Calculated properties

According to r2SCAN, chalcopyrite SnBeAs2 (T/K = 300) has a phonon thermal conductivity (κph) of 26 W m⁻¹ K⁻¹, a lattice contribution to thermal conductivity in the isotopically pure limit of 28 W m⁻¹ K⁻¹, a polycrystalline lattice thermal conductivity (100 nm grain size) of 8.8 W m⁻¹ K⁻¹, a lattice contribution to the thermal diffusivity of 16 mm²/s, a ρc_v of 1.63 MJ/(m³ K) and a heat-capacity-weighted relative anharmonic linewidth (% of phonon frequency) of 0.27.
According to r2SCAN, orthorhombic Zn2Na2Si2O7 in No. 40 (T/K = 300) has a phonon thermal conductivity (κph) of 2.6 W m⁻¹ K⁻¹, a lattice contribution to thermal conductivity in the isotopically pure limit of 2.6 W m⁻¹ K⁻¹, a polycrystalline lattice thermal conductivity (100 nm grain size) of 2.0 W m⁻¹ K⁻¹, a lattice contribution to the thermal diffusivity of 1.1 mm²/s, a ρc_v of 2.42 MJ/(m³ K) and a heat-capacity-weighted relative anharmonic linewidth (% of phonon frequency) of 2.9.
According to r2SCAN+U, Ca2Cr2O5 in Ima2 (at 300 K) has a κ_lat (a axis) of 3.6 W m⁻¹ K⁻¹, a lattice thermal conductivity κl in the b direction of 4.0 W m⁻¹ K⁻¹ and a c-axis lattice thermal conductivity of 3.5 W m⁻¹ K⁻¹.
At the r2SCAN+rVV10 level, orthorhombic BaAl2S4 (barium aluminum sulfide) in No. 66 (T/K = 600) shows a κ_lat (a axis) of 4.5 W m⁻¹ K⁻¹, a lattice thermal conductivity κl in the b direction of 1.5 W m⁻¹ K⁻¹ and a c-axis lattice thermal conductivity of 1.4 W m⁻¹ K⁻¹.
According to r2SCAN, tetragonal NiBa2N2 in No. 139 (T/K = 300) has a κ_lat (a axis) of 3.7 W m⁻¹ K⁻¹, a lattice thermal conductivity κl in the b direction of 3.7 W m⁻¹ K⁻¹ and a c-axis lattice thermal conductivity of 3.7 W m⁻¹ K⁻¹.
At the r2SCAN level, tetragonal AlAg2BS4 in No. 82 (T/K = 300) shows a phonon thermal conductivity (κph) of 1.2 W m⁻¹ K⁻¹, a lattice contribution to thermal conductivity in the isotopically pure limit of 1.2 W m⁻¹ K⁻¹, a polycrystalline lattice thermal conductivity (100 nm grain size) of 1.1 W m⁻¹ K⁻¹, a lattice contribution to the thermal diffusivity of 0.65 mm²/s, a ρc_v of 1.87 MJ/(m³ K) and a heat-capacity-weighted relative anharmonic linewidth (% of phonon frequency) of 3.7.
At the r2SCAN level, LiHo3Ge2O8F2 in C2/c (at 600 K) shows a κ_lat (a axis) of 1.6 W m⁻¹ K⁻¹, a lattice thermal conductivity κl in the b direction of 1.6 W m⁻¹ K⁻¹ and a c-axis lattice thermal conductivity of 1.7 W m⁻¹ K⁻¹.
According to r2SCAN+U, triclinic MoHf2O6 in No. 2 (T/K = 300) has a κ_lat (a axis) of 25 W m⁻¹ K⁻¹, a lattice thermal conductivity κl in the b direction of 16 W m⁻¹ K⁻¹ and a c-axis lattice thermal conductivity of 18 W m⁻¹ K⁻¹.
According to r2SCAN, orthorhombic Sc2Te in No. 62 (T/K = 300) (remark: metallic, and in good metals electrons carry most of the heat; the lattice part leaves out scattering by electrons, so may be too high) has a phonon thermal conductivity (κph) of 2.1 W m⁻¹ K⁻¹, a lattice contribution to thermal conductivity in the isotopically pure limit of 2.2 W m⁻¹ K⁻¹, a polycrystalline lattice thermal conductivity (100 nm grain size) of 1.5 W m⁻¹ K⁻¹, a lattice contribution to the thermal diffusivity of 1.3 mm²/s, a ρc_v of 1.66 MJ/(m³ K) and a heat-capacity-weighted relative anharmonic linewidth (% of phonon frequency) of 1.4.
At the r2SCAN+rVV10 level, trigonal ordered W0.5Mo0.5TeSe in No. 156 (T/K = 600) shows a phonon thermal conductivity (κph) of 11 W m⁻¹ K⁻¹, a lattice contribution to thermal conductivity in the isotopically pure limit of 11 W m⁻¹ K⁻¹, a polycrystalline lattice thermal conductivity (100 nm grain size) of 6.4 W m⁻¹ K⁻¹, a lattice contribution to the thermal diffusivity of 6.1 mm²/s, a ρc_v of 1.77 MJ/(m³ K) and a heat-capacity-weighted relative anharmonic linewidth (% of phonon frequency) of 0.71.
According to r2SCAN, La2MgSnO6 in P21/c (at 600 K) has a phonon thermal conductivity (κph) of 2.5 W m⁻¹ K⁻¹, a lattice contribution to thermal conductivity in the isotopically pure limit of 2.5 W m⁻¹ K⁻¹, a polycrystalline lattice thermal conductivity (100 nm grain size) of 2.0 W m⁻¹ K⁻¹, a lattice contribution to the thermal diffusivity of 0.84 mm²/s, a ρc_v of 3.00 MJ/(m³ K) and a heat-capacity-weighted relative anharmonic linewidth (% of phonon frequency) of 5.6.
At the r2SCAN+rVV10 level, monoclinic ordered MnSe1.5S0.5 in No. 6 (T/K = 300) (remark: metallic, and in good metals electrons carry most of the heat; the lattice part leaves out scattering by electrons, so may be too high) shows a κ_lat (a axis) of 20 W m⁻¹ K⁻¹, a lattice thermal conductivity κl in the b direction of 24 W m⁻¹ K⁻¹ and a c-axis lattice thermal conductivity of 1.8 W m⁻¹ K⁻¹.